Calculated properties

MgYPdCu in F-43m
functional: r2SCAN
calculated density: 6.310 g/cm^3
mean distance to the closest neighbouring atom: 2.893 Å
lattice parameter a: 6.680 Å
⟨d⟩ from the Cu site to its 8 NNs: 2.893 Å

Pb6CdS7 in I4/mmm
functional: PET-OMAD-S (machine-learned potential)
C44: 8.29 GPa
ν_H: 0.308
polycrystalline P-wave velocity: 3.240 km s⁻¹
shear sound speed (polycrystalline): 1.707 km s⁻¹
θ_D from the mean sound velocity: 194.2 K

ordered HgBr1.5I0.5 in Pmm2, no. 25
functional: rVV10
calculated band gap E_g: 0.6 eV

ScMnFe2Co2 in Imm2
functional: HSE06
remark: doubtful: it relaxed to a cell whose proportions differ from the given one's by over 8%
formation enthalpy: -0.2 eV/atom

Cd3SSe2 in Cmc2_1, no. 36, with the lattice vectors of Hg3SSe2
functional: PBEsol
calculated lowest direct bandgap: 0.656 eV

Mg2In in I4/mmm
functional: OFR2
remark: doubtful
electronic DOS in a window of about ±0.2 eV centered on the Fermi energy: 0.368 states/eV per atom

ordered Ga0.25Al0.75N in I-42m, no. 121
functional: PET-OMAD-S (machine-learned potential)
volume: 11 Å3/atom

Be2SnZn2S5 in Imm2
functional: HSE06
calculated lowest direct bandgap: 1.089 eV